Calculations on V3Mo2 (R-3m, No. 166) with PET-OMat-S (machine-learned potential) yield a C44 of 68.85 GPa, a Poisson's ratio (Voigt–Reuss–Hill average) of 0.396, a longitudinal wave speed cL in a polycrystal of 5.789 km/s, a S-wave velocity of the polycrystalline material of 2.402 km/s and a θD^el of 333.2 K.
Calculations on CsGaF4 (P4/mmm) with PET-MAD-S 1.6 (machine-learned potential) yield a C44 of 23.66 GPa, a Poisson's ratio (Voigt–Reuss–Hill average) of 0.262, a longitudinal wave speed cL in a polycrystal of 4.557 km/s, a S-wave velocity of the polycrystalline material of 2.587 km/s and a θD^el of 339.0 K.